Calculated properties

## Rh7In3 (C2/m), (110) surface, 7.7 Å film
PET-OMat-S (machine-learned potential) results
surface energy: 1.67 J/m²

## rhombohedral MgLa3Zn4 (R-3m), (10-10) surface, 4.4-Å-thick slab
PET-OMat-S (machine-learned potential) results
surface energy: 0.83 J/m²

## tetragonal RhPd5 (P4/mmm), (101) surface, 10.6-Å-thick slab
SevenNet-l3i5 (machine-learned potential) results
surface energy: 1.22 J/m²

## Hf2VCN2 (P3m1), (11-20) surface, 4.7 Å film
MACE-MPA-0 (machine-learned potential) results
surface energy: 2.56 J/m²

## monoclinic MgCoGa2 (P21/c), (010) surface, 7.1-Å-thick slab
r2SCAN results
surface energy: 1.57 J/m²

## tetragonal PtCu3 (I4/mmm), (100) surface, 3.7-Å-thick slab
r2SCAN results
surface energy: 1.91 J/m²

## hexagonal Co4PtNi (P6/mmm), (11-20) surface, 4.0-Å-thick slab
PBEsol results
surface energy: 2.27 J/m²

## monoclinic SrReO3 (C2/m), (100) surface, 12.3-Å-thick slab
HSEsol+SOC results
remark: doubtful: it includes the strain energy of another functional's geometry
surface energy: 0.50 J/m²

## Pb4SSe3 (C2/m), (010) surface, 8.6 Å film
PBEsol results
surface energy: 0.36 J/m²

## orthorhombic In3Al2As4Sb (Imm2), (010) surface, 6.4-Å-thick slab
PBEsol results
surface energy: 0.65 J/m²

## NbCuTe2 (P21/m), (010) surface, 3.8 Å film
PBEsol results
surface energy: 0.68 J/m²

## tetragonal ScNiC2 (P4/nmm), (100) surface, 8.3-Å-thick slab
MACE-MPA-0 (machine-learned potential) results
surface energy: 1.73 J/m²

## tetragonal WCo8 (I4/mmm), (001) surface, 3.5-Å-thick slab
HSEsol results
remark: doubtful: it includes the strain energy of another functional's geometry
surface energy: 2.41 J/m²

## orthorhombic PtSbSe (Pmn21), (110) surface, 9.6-Å-thick slab
optB88-vdW results
remark: doubtful: it includes the strain energy of another functional's geometry
surface energy: 0.61 J/m²

## monoclinic Au5Zn2Al2 (C2/m), (010) surface, 8.7-Å-thick slab
HSE06 results
remark: doubtful: it includes the strain energy of another functional's geometry
surface energy: 0.81 J/m²

## SrAgBi (P63mc), (11-20) surface, 4.9 Å film
MACE-MPA-0 (machine-learned potential) results
remark: doubtful
surface energy: 0.56 J/m²

## hexagonal Nb2V3Al (P63/mmc), (10-10) surface, 12.7-Å-thick slab
HISS results
remark: doubtful: it includes the strain energy of another functional's geometry
surface energy: 2.49 J/m²

## hexagonal Mg2Ga (P-62m), (10-10) surface, 20.1-Å-thick slab
r2SCAN results
surface energy: 0.81 J/m²

## rhombohedral BaPdAg2 (R-3m), (11-20) surface, 9.3-Å-thick slab
TM results
remark: doubtful: it includes the strain energy of another functional's geometry
surface energy: 0.96 J/m²

## hexagonal CaY2Cu6 (P6/mmm), (10-10) surface, 18.8-Å-thick slab
HISS results
remark: doubtful: it includes the strain energy of another functional's geometry
surface energy: 1.22 J/m²

## cubic Hf2Ru6C (Fm-3m), (111) surface, 13.7-Å-thick slab
PET-OMat-S (machine-learned potential) results
surface energy: 2.22 J/m²

## tetragonal trinickel silicide (I4/mmm), (100) surface, 3.5-Å-thick slab
r2SCAN+rVV10 results
surface energy: 2.56 J/m²

## tetragonal BaAg2Sn2 (I4/mmm), (100) surface, 9.6-Å-thick slab
MS-B86bl results
remark: doubtful: it includes the strain energy of another functional's geometry
surface energy: 0.67 J/m²

## AmCl3 (P63/m), (0001) surface, 8.2 Å film
PBEsol+SOC results
surface energy: 0.32 J/m²